DFT results

GeS4Sc6Sn (space group C2/m), uniaxial strain ∥ [010]: +2%
functional: HSE06
density of states within about 0.4 eV of the Fermi level: 0.410 states/eV per atom

KO4Se (space group P-1)
functional: GGA-PBEsol
lattice constant a: 5.299 Å
lattice constant b: 6.090 Å
lattice constant c: 7.001 Å
density: 2.882 g/cm³
mean distance to the nearest neighbour: 1.779 Å

chalcopyrite MgP2Si, uniaxial strain ∥ [110]: -1.5%
functional: MS-B86bl
mean electron effective mass: 0.35 m_e

C22H12S2 (space group P21)
functional: PBEsol+D3(BJ)
computed band gap: 1.44 eV

Pt2Si2Zn (space group C2/m)
functional: HSE06
elastic Debye temperature: 335.6 K

NbSTe (space group Cm), under 6 GPa
functional: r2SCAN+rVV10
volume: 21.3 Å³/atom

AsSe5Zr4 (space group C2/m), -1.2% biaxial strain parallel to (001)
functional: MACE-MPA-0 (machine-learned potential)
energy relative to the unstrained cell: 2.835 meV/atom
mean in-plane stress, positive in tension: -1.603 GPa

C2PbSeZr4 (space group P-6m2)
functional: GGA-PBEsol
density of states within about 0.2 eV of the Fermi level: 0.359 states/eV per atom
shear modulus (Hill average): 91.58 GPa
Young's modulus (Hill average): 225.7 GPa
elastic constant C11: 252.9 GPa
elastic constant C12: 69.58 GPa
elastic constant C13: 91.23 GPa

Al3Co2Cu (space group P3m1)
functional: LDA
density of states within about 0.2 eV of the Fermi level: 0.723 states/eV per atom
spin polarisation near the Fermi level: -43.42 %
largest spin moment on one atom: 1.643 μB
magnetocrystalline anisotropy (positive for an easy axis): 0.039 meV/atom
magnetocrystalline anisotropy per volume (positive for an easy axis): 0.484 MJ/m³
orbital moment of the most magnetic element: 0.096 μB

C6H8I2N2Ni (space group P2/c)
functional: HSE06
computed band gap: 2.85 eV

K2S7SeSn4 (space group P1), +2% biaxial strain parallel to (010)
functional: PET-OMAD-S (machine-learned potential)
volume: 30.1 Å³/atom

Sr8Ir4CoPt3 (space group R3m)
functional: LDA
net magnetic moment: 0.12 μB/atom

C5H9NO3S (space group P1)
functional: MACE-MPA-0+D3(BJ) (machine-learned potential)
formation energy: -0.58 eV/atom

C6H6N4O2 (space group P-1)
functional: HISS
computed band gap: 4.65 eV

ordered Mg0.375Hg0.625S (space group R3m)
functional: GGA-PBEsol
remark: doubtful: the gap is so narrow that the bands may be inverted
mean electron effective mass: 0.05 m_e

MoTaV (space group Imma), +2.4% [010]/[001] shear strain
functional: HSE06
computed band gap: 0.00 eV